Computed values

Compound & System & Method & Remark & Isotropic hyperfine coupling A$_{iso}$ of the ⁷³Ge nucleus [MHz] & Anisotropic ⁷³Ge hyperfine coupling constant b (A∥ = a + 2b) [MHz] \\
\hline
diamond-cubic Ge & complex of a substitutional Ga atom and a substitutional S atom (GaGe–SGe), at the measured lattice, charge 0, spin 1/2, about C3v symmetry, nucleus: Ge with 4 Ge at 2.45 Å, 7.94 Å from the atom with the most spin, mean of 6 alike & PBEsol on HSE06 geometries & the cell is far too small for this state; sensitive to the k-mesh; the isotropic part lacks core polarization & -12.8 & -0.21 \\
zinc-blende Si$_{0.5}$Ge$_{0.5}$ & Au atom occupying a Si lattice site (AuSi), an ordered alloy, charge +1, spin 1, about C1 symmetry, nucleus: Ge with 3 Si at 2.38 to 2.41 Å and 1 Au at 2.49 Å, 2.49 Å from the atom with the most spin & DD-PBE0 on HSE06 geometries & the ground state is unsure; the isotropic part lacks core polarization & -12.6 & -5.28 \\
argutite (GeO$_2$) & Zn atom occupying a Ge lattice site (ZnGe), charge 0, spin 1, about Cs symmetry, nucleus: Ge with 6 O at 1.82 to 1.95 Å, 1.95 Å from the atom with the most spin & PBEsol on HSE06 geometries & another electronic state than HSE06's; the isotropic part lacks core polarization & 6.17 & -0.08 \\